ωB97M-V/SMD//B3LYP-D4 predicts that the aqueous cleavage of the Hf-O bond of Hf(OH)3-OY(OH)2(H2O) (a cluster model of doped or mixed HfO2) by HF2⁻ (microsolvated by 3 extra waters, 1 mol/L etchant, metal binds the entering ligand first) (remark: this method missed its lab check; the change with temperature is unreliable; rough, as its top isn't a saddle; the metal has fewer neighbors than in many solids, so may react far more easily than its film; the metal may hold too few waters; ωB97M-V's barriers on metals are below measured ones; forms with a further bridge, which can be much lower, were left out) has a Gibbs energy barrier at 80 °C (largest rise from the reactants or any minimum reached first) of 53.7 kJ/mol and a log10 of the Eyring rate per bond in s⁻¹ (80 °C, 1 mol/L of etchant) of 4.9.
r2SCAN+rVV10 gives the reaction Hf-O + H2O → Hf-OH + H-O of one molecule with one Hf-O bond in amorphous HfSiO4 (at one 2.07 Å bond picked as typical, with the attacked Hf bonded to 6 O, and the leaving O to 3 Hf at angles of 98° and 138° to the bond, in the product) (remark: a learned potential made the glass; other bonds change too; the attacked bond doesn't fully break) a distance from the attacked Hf to the leaving O of 2.26 Å, a distance from the attacked Hf to the molecule's O of 2.16 Å, a distance from the molecule's O to the transferred H of 2.80 Å and a distance from the leaving O to the transferred H of 0.98 Å.
harmonic transition-state theory on r2SCAN+rVV10//rev-vdW-DF2 predicts that H loss from CH3CHC* to give CH2CHC* and H* on the N-terminated (10-11) facet of epsilon-TaN (remark: the same calculation in rev-vdW-DF2 missed its lab check on barriers) has a log10 of the forward rate constant in s⁻¹ (200 °C) of 6.3, a log10 of the forward rate constant in s⁻¹ (300 °C) of 7.3, a log10 of the forward rate constant in s⁻¹ (400 °C) of 8.0 and a log10 of the backward rate constant in s⁻¹ (300 °C, per site at unit coverages) of -0.9.
transition-state theory on rev-vdW-DF2//r2SCAN+rVV10 predicts that the reaction Hf(OtBu)4 → Hf(OtBu)3* + OtBu* (Hf(OtBu)4 = tetrakis(tert-butoxo)hafnium) at a full inhibitor layer of pyridine (bound by pyridine → C5H4N* + ½ H2; 4.7 per nm²) on clean W(110) surface (surface cell area 1.48 nm², p = 10 Pa) (remark: not checked against measurements; a structure isn't fully relaxed; from a constrained structure, not a true saddle; the inhibitors move aside, over an unknown barrier; with estimated vibrations) has a log10 of the rate constant of the reaction from the adsorbed state in s⁻¹ (250 °C) of -41.1.
optB88-vdW//rev-vdW-DF2 predicts that CHC on Ru(10-15) (1.35 nm² surface supercell) (remark: at best metastable in rev-vdW-DF2; a forced packing, past saturation) has a mean formation energy per adsorbate (11.8 per nm², against CH4(g) and H2(g)) of 2.77 eV.
r²SCAN gives a F interstitial in TaC (space group Fm-3m, #225) (energetically most favorable site, F dislodges C and takes its place, 6 Ta and 4 C around F, host C moved off regular sites) a vibrational energy ħω of F in the fixed host (lowest of three modes) of 33 meV, a vibrational energy ħω of F in the fixed host (middle of three modes) of 37 meV and a vibrational energy ħω of F in the fixed host (highest of three modes) of 45 meV.
HISS gives a C vacancy near the interface of SiO2 on 4H-SiC(11-20) (0.8 Å into the 4H-SiC from interface 2, at a site bonded to 1 O + 3 Si) (remark: one site in one model; one charge is only metastable; the same calculation in HSE06 missed its lab check) a transition level above valence band of 4H-SiC (-1/-2) of 4.20 eV.
scalar-relativistic CCSD(T) predicts that a single gas-phase pair of neutral V and Hf atoms (lowest state found, impact parameter b = 0, vs. Ecm) (remark: not checked against measurements; lacks spin-orbit coupling, which matters here; less sure, as one determinant describes the pair poorly) has a distance of closest approach (at 1 eV) of 1.691 Å, a distance of closest approach (at 3 eV) of 1.610 Å and a distance of closest approach (at 10 eV) of 1.461 Å.
transition-state theory on RPBE//r2SCAN+rVV10 gives the etch step (*N)2(*NH)SiF + HF(g) → (*N)2SiF2···*NH2 (HF adding across the Si-N back bond (to *NH); biaxially strained by +2%) on β-Si3N4(0001) slab capped with 6.0 NH2/nm² and 6.0 NH/nm² (1.56 nm² supercell) (remark: r2SCAN+rVV10 missed its lab check on barriers) a log10 of the rate of crossing the barrier in s⁻¹ (from the gas at 1 Torr, per free site, 25 °C) of -17.5, a log10 of the rate of crossing the barrier in s⁻¹ (from the gas at 1 Torr, per free site, 250 °C) of -9.0, a log10 of the rate of crossing the barrier in s⁻¹ (from the gas at 1 Torr, per free site, 600 °C) of -4.5, a log10 of the rate constant of crossing the barrier in s⁻¹ (from the adsorbed state, 25 °C) of -11.9 and a log10 of the rate constant of crossing the barrier in s⁻¹ (from the adsorbed state, 250 °C) of -1.9.
HSE06 ΔSCF on r2SCAN geometries predicts that the N–H complex (N_O–H_i) in argutite (GeO2) (charge 0, atom: Ge with 5 O at 1.87 to 1.95 Å and 1 N at 1.92 Å, 1.9 Å from the defect) (remark: such values missed their lab check) has a core-level Ge 2p binding-energy shift (relative to the perfect crystal) of -0.21 eV.
r²SCAN gives a (111) slab of Ag (space group Fm-3m, #225) (outermost Ag atom of a relaxed 1×1 slab, thickness 16.6 Å, interlayer spacing 2.37 Å at the cleavage plane) an outward displacement from the bulk site of -0.02 Å, a lateral displacement from the bulk site of 0.00 Å, a Bader charge of -0.02 e and a shortest Ag-Ag distance of 2.9 Å.
a mean-field microkinetic model on optB88-vdW//rev-vdW-DF2 (worse than guessing on published processes) predicts that thermal ALD of IrSi on Si-terminated IrSi(011) (axes b < a < c) from Ir(C2H4)2Cp, then Si2Cl6, then H2 (doses: 10 Pa for 2 s then 100 Pa for 10 s then 100 Pa for 10 s, with 5 s purges) (remark: this model missed its lab check; growth from the precursor alone may be false; the model has no sink for the precursor's carbon, so any that stays limits growth; no growth of IrSi, with solid C favoured; that may be false, as this functional puts deposition too far uphill; not yet steady) has a net Ir growth per cycle (100 °C) of 0.0053 atoms/nm² and a net Si growth per cycle (100 °C) of 0.00 atoms/nm².
ωB97X-D3(BJ) gives the gas-phase abstraction Ru(C6H6)(chd) + Cl → Ru(cyclo[CH2CHCHCHCHCH])(C6H6) + HCl (chd: 1,3-cyclohexadiene) a reaction entropy at 298 K and 1 bar of 28.2 J/(mol K) and a zero-point contribution to the reaction enthalpy of -18.5 kJ/mol.
HSE06 on r2SCAN geometries predicts that an In atom (neighbours O at 2.04, 2.06, 2.07 and 2.10 Å; H at 2.30 Å; nearest metal Zn at 3.21 Å; 2.3 Å from the defect) at interstitial H (charge 0; as H on metal; nearest metals Zn at 1.7 Å, In at 2.3 Å, Zn at 2.5 Å, Ga at 2.6 Å and Ga at 3.2 Å) in amorphous mixed oxide of indium, gallium and zinc in the atomic proportions 1:3:6 (remark: a learned potential made the glass; the structure isn't a minimum in HSE06; this form is never the stable one in HSE06) has a net s spin on the atom (in its PAW sphere) of -0.008 electrons, a net p spin on the atom (in its PAW sphere) of -0.008 electrons and a net d spin on the atom (in its PAW sphere) of 0.003 electrons.
r2SCAN+rVV10 with PBEsol's Born charges and ε∞ predicts that a periodic stack of TiO2 and GeO2 (100) layers sharing one rutile lattice (alternating 3 and 1 cation planes, relaxed to zero stress, space group P2/m, ideal rutile axes, single-domain response at constant strain and 0 K) (remark: this method missed its lab check; undoped rutile TiO2 comes out much too soft) has a mean static permittivity of 105, a static permittivity normal to the layers of 50.4, a static permittivity along a of 50.4, a static permittivity along b of 62.3 and a static permittivity along c of 202.
HSE predicts that a Bi-on-W substitution in 2H-WS2 (space group P6_3/mmc, #194) (remark: a lower state may be missing; this method missed its lab check) has a highest stable charge of 0.00 e.
optB88-vdW//rev-vdW-DF2 predicts that the dissociation of adsorbed MoO((CH3)3CN) into adsorbed MoO and adsorbed (CH3)3CN on Mo(110) (remark: the same calculation in rev-vdW-DF2 missed its lab check; a ligand is bound by another atom than usual; no saddle, and the path may rise further) has an energy of the proposed path's top above the adsorbed reactant of 0.36 eV.
rev-vdW-DF2 predicts that cyclo[CCCH(O)CHCH]* on Ir(211) has a net Bader charge on the adsorbate of -0.81 e, a work function change on adsorption (one adsorbate per 1.09 nm²) of -0.52 eV and a highest harmonic wavenumber of the adsorbate of 3047 cm-1.
LC-ωPBE-D3(BJ)/SMD//B3LYP-D4 gives the Si–Cl cleavage reaction of SiCl2(OH)-Cl with HF2⁻ in water (associative pathway, 3 additional explicit waters, etchant concentration 1 mol/L) (remark: this method missed its lab check; the change with temperature is unreliable) a log10 of the Eyring rate per bond in s⁻¹ (80 °C, 1 mol/L of etchant) of 5.3.
rev-vdW-DF2 gives the reaction Al(CH3)* → Al* + CH3* on Al/Sc-terminated Al3Sc(111) precovered with 13.8 Al per nm² (1.16 nm² surface supercell) (remark: this method missed its lab check on clean surfaces' barriers) an activation barrier from the adsorbed reactant of 0.87 eV, a reverse activation barrier from the separately adsorbed products of 0.47 eV and an energy of the transition state less that on the clean surface, both relative to the gas of -0.09 eV.
GGA-PBEsol predicts that Zr2Ni2In (space group P4/mbm, #127) (r2SCAN-relaxed structure) has a product ρλ of resistivity and mean free path (constant mean free path, along a) of 27.1 ×10⁻¹⁶ Ω m², a product ρλ of resistivity and mean free path (constant mean free path, along c) of 8.27 ×10⁻¹⁶ Ω m² and a product ρλ of resistivity and mean free path (constant mean free path, from the conductivity's mean over directions) of 15.4 ×10⁻¹⁶ Ω m².
r2SCAN+rVV10 predicts that a periodic stack of TiO2 and ZrO2 (001) layers sharing one rutile lattice (3 and 1 cation planes in turn, stress-free, space group Imma) (remark: not checked against measurements) has an effective coordination number of Zr of 6, a largest displacement of Zr from its ideal site of 0.00 Å and a largest displacement of O from its ideal site of 0.10 Å.
r²SCAN gives In on Ga's site next to interstitial H in wurtzite GaN (space group P63mc) (charge +1, Cs symmetry, local vibrational mode: the 5th highest of 6, mostly of atoms other than the defect's H, in a phonon gap) (remark: its lab check passed, but had no case like this) an isotope shift of the harmonic wavenumber (¹⁵N in place of ¹⁴N at an N 1.03 Å from the defect's H) of -12.1 cm-1.
rev-vdW-DF2//r2SCAN+rVV10 predicts that the reaction O-[C4H12NSi]* + Ti(NMe2)4 → O-Ti(NMe2)3* + [C4H12NSi]NMe2* (Ti(NMe2)4 = tetrakis(dimethylamido)titanium) at a full inhibitor layer of bis(dimethylamino)dimethylsilane (bound by SiMe2(NMe2)2 + H* → SiC4H12N* + C2H7N; 2.0 per nm²), less one molecule per cell, on OH-terminated amorphous TiO2 (4.1 OH nm⁻²) (1.46 nm² surface unit cell) (remark: not checked against measurements; from a constrained structure, not a true saddle; one patch of a glass that a learned potential made; the true top may be higher) has a transition-state energy (relative to the separated reactants) of 0.56 eV and an activation barrier (from the adsorbed state) of 1.79 eV.